First-principles data

Q: What does PBEsol on r2SCAN+rVV10 geometries give for a slab model of the monoclinic HfO2 (111) surface (P21/c, free-standing, 2 cation layers) (in-plane lattice relaxed, with areas as cut, bare) (remark: not checked against measurements; the film left that phase as it relaxed, and what it became depends on the search)?
A: The surface excess energy per unit area relative to the parent crystal, averaged over both sides is 0.918 J/m^2, the energy with respect to the bulk monoclinic (P21/c) phase is 696.2 meV per cation and the absolute value of the vacuum-level discontinuity across the film is 0.00 eV.

Task: estimate the HSE06 on r2SCAN+rVV10 geometries result for a free-standing (010) film of 8 cation layers cut from non-polar orthorhombic (Pbcn) ZrO2 (indexed on a 5.0 × 5.6 × 5.2 Å cell, bare) (remark: not checked against measurements; the Pbcn crystal isn't quite a minimum; the film left that phase as it relaxed, and what it became depends on the search).
Answer: surface excess energy per unit area relative to the parent crystal, averaged over both sides 1.192 J/m^2, energy with respect to the bulk monoclinic (P21/c) phase 354.5 meV per cation and absolute value of the vacuum-level discontinuity across the film 0.00 eV

Q: What does r2SCAN on r2SCAN+rVV10 geometries give for a free-standing Hf0.5Zr0.5O2 slab (parent phase: polar orthorhombic Pca21, orientation: (111), cation layers: 2) (polar axis c, Hf and Zr in alternate planes, with 4 × (O replaced by 2 F) on each face per 45 Å² cell) (remark: not checked against measurements; includes the effect of the field from its faces' net charge; it may have no barrier to the lower form; only metastable)?
A: The slab excess energy over the bulk crystal and isolated HF and H2O at 0 K, divided by the combined area of both faces is -0.899 J/m^2, the E_form referenced to monoclinic P21/c bulk and free molecular HF and H2O at 0 K is -581.8 meV per cation and the ΔE per O → 2 F exchange vs. the bare slab (HF in, H2O out, negative if favorable) is -1.557 eV.